[rev-vdW-DF2//r²SCAN+rVV10] methylated a-SiO2 (SiOCH model) with 2.8 Si-CH3 and 1.4 OH per nm², reaction [C4H9O3P]H* + MoCl5 → [C4H9O3P]MoCl4* + HCl at a full inhibitor layer of butylphosphonic acid (bound by BuPO3H2 + OH* → PC4H10O3* + H2O; 0.7 per nm²), simulation cell cross-section 1.45 nm² (remark: not checked against measurements; one patch of a glass that a learned potential made; the slab may have a lower form): ΔETS (vs. separated reactants) = -0.48 eV, surface reaction barrier starting from the adsorbed state = 0.83 eV
[r²SCAN+rVV10] free-standing (01-11) film of 6 cation layers cut from hexagonal (P-3m1) La2O3, indexed on a 3.9 × 3.9 × 6.1 Å cell, 2×1 cell, with 3 × (O replaced by NH) on each face per 55 Å² cell (remark: not checked against measurements; sensitive to the arrangement of H; the k-mesh can miss a band edge): Eea relative to the bulk conduction-band edge (mean of both sides) = 0.94 eV
[r²SCAN-D4//ωB97X-D3(BJ)] gas-phase ion-pair formation e⁻ + RhCp(NH3) → RhCp⁻ + NH3⁺ + e⁻ (remark: not checked against measurements): thermochemical reaction threshold ΔE(0 K) = 10.33 eV
[rev-vdW-DF2 on r²SCAN+rVV10 geometries] BPSG with an atomic ratio B:P:Si = 3:2:14 (modeled as Si28B6P4O75), reaction P=O + H2O → P(OH)-OH of one molecule with one P=O bond, at one 1.45 Å bond picked as typical, with the attacked P bonded to O at 1.45, O at 1.57, O at 1.57 and O at 1.58 Å, and the double bond's O to P at 1.45 Å, the 1st of 2 such (remark: the same calculation in r2SCAN+rVV10 missed its lab check on reaction energies; the glass is a bond-switching model): energy of reaction from the separated gas molecule and glass, negative when energetically favored = -0.01 eV
[rev-vdW-DF2] surface step AlH3(N(CH3)3)* → AlH3* + N(CH3)3* on the Al/Rh-terminated RhAl(110) surface (remark: this method missed its lab check; it probably has a faster way to split): forward activation barrier from the adsorbed reactant = 0.90 eV, transition-state energy referenced to the vapor-phase reactant = -2.28 eV
[ωB97M-V//ωB97X-D3(BJ)] gas-phase dissociation Al(MeCp)Me2⁺ → AlMe2 + MeCp⁺ (remark: not checked against measurements; a ground state's spin is unsure): dissociation energy D_0 = 3.83 eV
[HSE06] F on O's site in amorphous In-Ga-Zn oxide (In:Ga:Zn = 2:1:3), at an O site originally bonded to Zn at 1.89 Å, In at 2.05 Å, In at 2.12 Å, Fermi level at the conduction band minimum, against ½F2 and ½O2 (remark: a learned potential made the glass; not checked against measurements; one site in one model; includes a lasting rearrangement of the glass): charged-state formation energy (q = -1) = 0.36 eV
[rev-vdW-DF2] Ge_Ga defect in a free-standing GaSe monolayer (remark: such values missed their lab check): E(+1/0) - E_VBM = 1.21 eV, E_CBM - E(+1/0) = 0.65 eV, ε(+1/0) vs. vacuum = -4.80 eV, E(0/−1) - E_VBM = 1.71 eV, E_CBM - E(0/−1) = 0.16 eV, ε(0/-1) vs. vacuum = -4.31 eV
[r²SCAN with a full core hole] amorphous phase of In-Ga-Zn-O with 4:2:3 cation stoichiometry, O atom (neighbours Zn at 1.95 Å (which has 4 O), Ga at 1.99 Å (5 O), In at 2.10 Å (5 O)), quenched, defect-free, sample ID 2, 1 eV broadening applied, energy calibrant: measured ZnO peak (remark: such values missed their lab check; a learned potential made the glass): photon energy at which the O K-edge absorption cross section first reaches 0.25 Mb = 531.18 eV, intensity-weighted mean energy of the O K-edge absorption (528–548 eV) = 538.30 eV, location of the 1st of 4 maxima in the O K-edge absorption cross-section = 536.6 eV, O K-edge XAS peak position (peak 2 of 4) = 539.0 eV, hν at O K-edge XAS peak 3 of 4 = 543.6 eV, energy position of peak 4 of 4 in the O K-edge X-ray absorption near-edge structure = 546.7 eV
[PBEsol] Ru(0001)-supported Ir2 cluster, non-reacted adsorption configuration (remark: the same calculation in r2SCAN+rVV10 missed its lab check): energy of the heaped or upright form less the flat-lying form = 3.17 eV
[scalar-relativistic ωB97M-V] isolated neutral Cu–Os diatomic system, ΔE = E_pair − ΣE_atom, lowest electronic state identified (remark: not checked against measurements): interatomic potential at 0.35 Å = 7748.2 eV, interatomic potential at 0.4 Å = 5233.1 eV, interatomic potential at 0.45 Å = 3663.9 eV, interatomic potential at 0.5 Å = 2632.1 eV, interatomic potential at 0.6 Å = 1397.5 eV, interatomic potential at 0.7 Å = 755.2 eV
[r²SCAN-D4//ωB97X-D3(BJ)] gaseous Ta(SH)3, name: tris(sulfanyl)tantalum (remark: a ground state's spin is unsure; the neutral has a lower form): singlet–triplet electronic energy gap (ET − ES) = -0.08 eV
[detailed balance with unit sticking on optB88-vdW//rev-vdW-DF2] CH3Cl adsorbed on the Si-terminated HfSi(210) surface (b < c < a) (remark: the same calculation in rev-vdW-DF2 missed its lab check on binding energies): log10(kd/s⁻¹) for desorption at 200 °C = 7.1, log10(kd/s⁻¹) for desorption at 300 °C = 8.4, log10(kd/s⁻¹) for desorption at 400 °C = 9.3
[PBEsol] perovskite CaTiO3 with 2 Al substituting for Ti and 1 O vacancy per 8 formula units, lowest-energy configuration found, zero stress, space group P1, pseudocubic axes with a ≤ b ≤ c (remark: not checked against measurements; the cell is polar, so this may be a frozen ferroelectric's response; includes local shifts around the defects): formal-charge ionic polarization = 4.1 μC/cm²
[optB88-vdW//rev-vdW-DF2] ZnF2 adsorbed on Ir(111) (remark: the same calculation in rev-vdW-DF2 missed its lab check): Ead (negative = bound) = -1.39 eV, formation energy w.r.t. Zn(s) + HF(g) + H2(g) = -1.08 eV
[DLPNO-CCSD(T)/CBS//B3LYP-D4 plus ωB97M-V/SMD solvation] Si–H bond scission by OH⁻(aq) in the SiGe model cluster SiH(GeH3)F–H, 3 additional explicit water molecules, 1 M etchant, associative pathway, not the lowest path found (remark: this method missed its lab check; rough, as a constrained structure stands in for a saddle): Gibbs energy of activation at 25 °C taken as the largest increase from the reactants or any preceding minimum = 63.2 kJ/mol
[DD-PBE0 on HSE06 geometries] alpha-Al2O3 (R-3c), Ge on Al's site next to a vacancy of Al, charge 0, spin 1, about C1 symmetry, nucleus: Al with 6 O at 1.82 to 1.99 Å, 1.94 Å from the atom with the most spin (remark: the ground state is unsure): ²⁷Al nuclear quadrupole coupling constant (NQCC) = 3.39 MHz, atomic spin population (Voronoi partitioning) = -0.007 electrons
[r²SCAN] amorphous InGaZnO4, Ga atom (neighbours O at 1.89, 1.90, 1.98 and 2.08 Å; H at 1.69 Å; nearest metal Ga at 3.09 Å; 1.69 Å from the defect) at an O vacancy holding two H (charge +2; as one H on metal and a hydroxyl; the missing O was bonded to 1 In and 2 Ga; nearest metals Ga at 1.9 Å, Ga at 2.1 Å, In at 2.3 Å, Zn at 2.9 Å and Zn at 3.1 Å) (remark: such values missed their lab check; a learned potential made the glass; includes a lasting rearrangement of the glass): ⁷¹Ga quadrupole coupling constant (C_Q) = 23.1 MHz, ηQ = 0.55
[harmonic transition-state theory on optB88-vdW//rev-vdW-DF2] reaction AlCl* + H* → Al* + HCl* on Al-terminated γ-TiAl(110) (remark: the same calculation in rev-vdW-DF2 missed its lab check on barriers): log10 k_fwd (s⁻¹ per site, unit coverages) at 200 °C = -14.8, log10 k_fwd (s⁻¹ per site, unit coverages) at 300 °C = -9.8, log10 k_fwd (s⁻¹ per site, unit coverages) at 400 °C = -6.4, common logarithm of the rate constant of the back reaction in s⁻¹ per site, at 300 °C and unit coverages = 10.9
[transition-state theory on HSE06-D3(BJ)//r²SCAN+rVV10] Cu2O(100) slab with 5.6 bridge-bonded OH per nm² (native Cu oxide model), reaction [C4H9S]* + HfCl4 → Cl* + [C4H9S]HfCl3 at a full inhibitor layer of butanethiol (bound by BuSH + OH* → C4H9S* + H2O; 5.6 per nm²), 10 Pa gas pressure, 1.43 nm² cell (remark: not checked against measurements; from a constrained structure, not a true saddle; the final products' energy is unknown; with estimated vibrations): common logarithm of the net per-site reaction rate in s⁻¹ at 150 °C, competition from other reactions ignored = -39.9, common logarithm of the net per-site reaction rate in s⁻¹ at 250 °C, competition from other reactions ignored = -32.3, common logarithm of the net per-site reaction rate in s⁻¹ at 350 °C, competition from other reactions ignored = -27.1
[TASK] single nitrogen vacancy near the interface of fully strained Al0.5Ga0.5N on (0001)-oriented GaN, in GaN, 6.2 Å from interface 2 (GaN (000-1), N face, against Al0.5Ga0.5N), 4 Ga neighbours (remark: one site in one model; one charge is only metastable; the same calculation in HSE06 missed its lab check): thermodynamic charge transition level ε(+3/+1) referenced to the GaN valence band maximum = -0.05 eV, thermodynamic charge transition level ε(+2/+1) referenced to the GaN valence band maximum = -0.13 eV
[harmonic transition-state theory on optB88-vdW//rev-vdW-DF2] reaction Cu(Me-amd)* → Cu(CH3NC(CH3)NCH2)* + H* on Cu(111), Me-amd: N,N'-dimethylacetamidinate (remark: the same calculation in rev-vdW-DF2 missed its lab check on barriers): log₁₀ of the forward rate constant kf (s⁻¹) at 200 °C = 3.9, log₁₀ of the forward rate constant kf (s⁻¹) at 300 °C = 5.6, log₁₀ of the forward rate constant kf (s⁻¹) at 400 °C = 6.8, common logarithm of the rate constant of the back reaction in s⁻¹ per site, at 300 °C and unit coverages = 10.2, log10 of the fraction of gas-phase collisions with the surface that lead to reaction at 300 °C = 0.0
[HSE06 on r²SCAN geometries] amorphous phase of In-Ga-Zn-O with 3:1:2 cation stoichiometry, O atom (bonded to 2 In and 1 Ga; 3.16 Å from the defect) at interstitial H (charge -1; as a hydroxyl; nearest metals Ga at 2.4 Å, In at 2.6 Å, In at 2.7 Å, Zn at 3.3 Å and In at 3.6 Å) (remark: such values missed their lab check; a learned potential made the glass; it may ionize in a larger cell; metals trap two of the electrons, and in HSE06 such forms are almost never as stable as charge +1): C_Q(¹⁷O) = 6.03 MHz
[r²SCAN] WSi2 (tungsten disilicide) (No. 139), C11b structure, uniaxial tension along [110], all other stress components relaxed (remark: past the first instability in r2SCAN): shortest W–Si bond length at peak stress among bonds present in the unstrained crystal = 2.56 angstrom, d_max(W–Si) at peak stress over pairs that are neighbors at zero strain = 3.06 angstrom, shortest interatomic distance d(Si–Si) at the highest stress for pairs that were neighbours before straining = 2.54 angstrom, d_max(Si–Si) at peak stress over the neighbour pairs of the undeformed lattice = 3.07 angstrom
[r²SCAN + T-matrix and Boltzmann transport] InAs (indium(III) arsenide), Hf atom occupying an In lattice site, charge state +1, free-carrier scattering neglected, defect concentration 1 × 10²⁰ cm⁻³ (remark: this method missed its lab check on dopants that give free carriers; the host's gap nearly or wholly closes in this functional): phonon thermal conductivity at 300 K with the defect's mass mismatch but unchanged force constants = 19.3 W m-1 K-1
[PBEsol] wurtzite GaN with Mg on 4.17% of the cation sites and Ti on 4.17% of the cation sites, stress-free, one quasi-random Ga44Mg2Ti2N48 cell, single domain (remark: not checked against measurements): piezoelectric tensor element e33 = 0.82 C m⁻², piezoelectric tensor element e31 = -0.42 C m⁻², piezoelectric tensor element e15 = -0.28 C m⁻², clamped-film piezoelectric coefficient e31,f = -0.64 C m⁻²
[PBEsol] body-centered cubic tantalum metal, substitutional Zn atom (remark: this method missed its lab check): ΔEf at a hydrostatic volume change ΔV/V0 = -1.5% = -65 meV, ΔEf at a hydrostatic volume change ΔV/V0 = +1.5% = 58 meV, E_f(ε) − E_f(0) for biaxial strain ε = -2% in the (110) plane = -116 meV, E_f(ε) − E_f(0) for biaxial strain ε = +2% in the (110) plane = 44 meV, ΔEf at -1% strain under uniaxial stress along [100] = -16 meV, ΔEf at +1% strain under uniaxial stress along [100] = 6 meV
[PBEsol on rescaled r²SCAN geometries] Al (Fm-3m), free-standing 0.42 nm thick (110) film, 3 atomic layers, 300 K, current along [1-10] (remark: not checked against measurements): ballistic Landauer conductance per width = 9.43 G₀/nm, G_ballistic/A = 1.72 ×10¹⁵ S/m², ballistic conductance per unit area relative to bulk = 1.18, relative conductivity σ/σ_bulk (constant-τ approximation, same τ for both) = 1.04
[PBEsol] wurtzite AlN with Zn on 2.08% of the cation sites and O on 2.08% of the anion sites, stress-free, one quasi-random Al47ZnN47O cell: ε⊥(0) relative to c at fixed strain = 8.30, κ33 (static, fixed strain) = 9.82
[rev-vdW-DF2] Co(CH2CHCH)* ⟶ Co* + CH2CHCH* dissociation on the mixed Al/Co-terminated (110) facet of CoAl (remark: the program warned about an electronic state): length of the breaking Co-C bond in the transition state = 2.50 angstrom, ν_imag of the transition state (magnitude, slab frozen) = 61 cm-1, net atomic Bader charges summed over the adsorbate in the transition state = -1.27 e, ZPE correction to the forward barrier = 0.01 eV
[ωB97X-D3(BJ)] post-reaction complex of the silylation MoOF4 + SiH4 → MoO(SiH3)F3 + HF in the gas phase, singlet state: entropy minus the summed entropies of the isolated reactants, all at 1 bar and 298 K = -103.5 J/(mol K), Hirshfeld partial charge summed over the first reactant's atoms = -0.23 e
[r²SCAN] a-GaZnO (Ga:Zn = 2:1), O atom (neighbours Ga at 1.82 Å (which has 4 O), Ga at 1.90 Å (3 O), Ga at 1.90 Å (4 O); 2.93 Å from the defect) at an O vacancy holding one H (charge 0; as H on metal; the missing O was bonded to 3 Ga; nearest metals Ga at 1.6 Å, Ga at 1.9 Å, Ga at 2.1 Å, Ga at 3.6 Å and Ga at 3.6 Å) (remark: not checked against measurements; a learned potential made the glass; this form is never the stable one in HSE06): isotropic ¹⁷O hyperfine constant a_iso = -91.0 MHz, principal ¹⁷O hyperfine coupling constant of smallest magnitude = -75.0 MHz, principal value of A(¹⁷O) with the second-largest magnitude = -76.0 MHz, principal ¹⁷O hyperfine coupling constant of largest magnitude = -122 MHz